| Crystal | Case | Theory | Energy of substitution [eV] |
|---|---|---|---|
| low-pressure magnesium boronitride | ruthenium dopant on a magnesium site (4-fold site), substituted fraction x = 1/18 | DFT (PBEsol) | 5.7 |